SrCl4 [P-1]
functional: DFT (r2SCAN)
net moment: 0.00 μB per atom

tetragonal ordered In₀.₇₅Ga₀.₂₅P [No. 121]
functional: DFT (r2SCAN)
net moment: 0.00 μB per atom

tetragonal Zn₃Fe₂ [No. 139]
functional: r2SCAN+rVV10
net moment: 1.02 μB per atom

AlGeSe3 [P-31m]
functional: r2SCAN+rVV10
net moment: 0.00 μB per atom